Calculated properties

1. an O vacancy with added H near the interface of Si4O5N2 on Si(001), 0.6 Å into the Si from interface 2: HSE (remark: one site in one model; a nearby site is lower; a lower state of another sort isn't counted; not checked against measurements) binding energy (positive if bound) relative to a free H atom (charge 0 before and after) 1.74 eV, binding energy (positive if bound) relative to a free H atom (Fermi level at the VBM of Si) 2.35 eV, binding energy (positive if bound) relative to a free H atom (Fermi level at mid-gap of Si) 1.79 eV, binding energy (positive if bound) relative to a free H atom (Fermi level at the CBM of Si) 1.84 eV
2. TaAl3 [I4/mmm], D022 structure, under a constant hydrostatic pressure of 4 GPa, in shear on (001) along [010], other stresses relaxed, stress and strain counted from the hydrostatic state: RPBE true shear stress (at 21% shear strain) 16.7 GPa
3. amorphous 3:1:1 indium-gallium-zinc oxide, O atom (neighbours Zn at 2.01 Å (which has 5 O), Zn at 2.07 Å (4 O), In at 2.11 Å (5 O), Zn at 2.13 Å (5 O)), non-defective cell, melt-quench realization 8, spectrum broadened by 1 eV, photon energies calibrated using the experimental ZnO peak: r²SCAN with a full core hole (remark: such values missed their lab check; a learned potential made the glass) onset of the O K-edge absorption (where the cross-section reaches 0.25 Mb) 531.66 eV, centroid of the O K-edge absorption (over 528 to 548 eV) 538.59 eV, peak energy of the O K-edge absorption (1st of 4 peaks) 534.0 eV, peak energy of the O K-edge absorption (2nd of 4 peaks) 537.9 eV, peak energy of the O K-edge absorption (3rd of 4 peaks) 544.3 eV, peak energy of the O K-edge absorption (4th of 4 peaks) 546.4 eV
4. tetragonal strontium titanium trioxide [No. 140], Co atom occupying a Ti lattice site, charge -1, spin 2, about C1 symmetry, nucleus: O with 1 Ti at 1.87 Å, 1 Co at 2.01 Å and 4 Sr at 2.68 to 2.80 Å, 2.01 Å from the atom with the most spin, mean of 4 alike: DD-PBE0 on HSE06 geometries (remark: the ground state is unsure; some of the distortion may be the host's own) isotropic ¹⁷O hyperfine coupling a -15.5 MHz, axial ¹⁷O hyperfine coupling b (A∥ = a + 2b) -3.24 MHz, quadrupole coupling eQVzz/h of ¹⁷O -1.72 MHz, net spin on the atom (in its Voronoi cell) 0.085 electrons
5. hydroxylated (101) surface of α-cristobalite SiO2, 4.9 OH nm⁻², all single silanols, reaction O-Sb(OEt)2* + H2S → O-Sb(OEt)(SH)* + EtOH (co-reactant's ligand exchange; following O-H* + Sb(OEt)3 → O-Sb(OEt)2* + EtOH; the grafted Sb is bonded to one O of the surface), surface cell area 1.63 nm²: r²SCAN+rVV10 (remark: this method missed its lab check on barriers) activation barrier (from the adsorbed state) 0.39 eV, transition-state energy (relative to the separated reactants) -0.05 eV, reverse barrier (from the adsorbed products) 0.05 eV, overall barrier (largest rise from any state to a later one, desorption included) 0.47 eV
6. wet-etch reaction in which liquid water breaks the Si-Si bond of silicon modeled as a Si(SiH3)F2-SiH3 cluster, pure water, 4 explicit water molecules added, via the associative pathway: ωB97M-V/SMD//B3LYP-D4 (remark: this method missed its lab check; the change with temperature is unreliable) Gibbs energy barrier at 80 °C (largest rise from the reactants or any minimum reached first) 84.4 kJ/mol, log10 of the Eyring rate per bond in s⁻¹ (80 °C, in pure water) 0.4, Gibbs energy barrier at 160 °C (largest rise from the reactants or any minimum reached first) 99.6 kJ/mol, log10 of the Eyring rate per bond in s⁻¹ (160 °C, in pure water) 0.9
7. second intermediate in the aqueous cleavage of the Si-O bond of Si(CH3)2(OH)-OSiH3 (a cluster model of a low-k organosilicate) by H2PO4⁻, 3 further explicit waters, etchant at 1 mol/L, associative path; at this point: adduct: B3LYP-D4/C-PCM Si-O distance (bond to the leaving group) 1.778 Å
8. ZrSiO4 [I41/amd], F on O's site, net spin 0 μB at charge +1 and 1 μB at charge 0: HISS (remark: one charge is never the lowest (negative U); this method missed its lab check) transition level above valence band (+1/0) 6.39 eV, transition level below conduction band (+1/0) 1.03 eV